Na2SnTeO6 [R3], +2% uniaxial strain along [0001] | r2SCAN+D3(BJ)-ATM | static permittivity 7.4